First-principles data

[DFT-r2SCAN] rhombohedral HfZnO3 (space group R-3c, no. 167): ρ = 8.21 g/cc, ΔE vs. competing phases = 79 meV/atom, cohesion energy = 6.13 eV per atom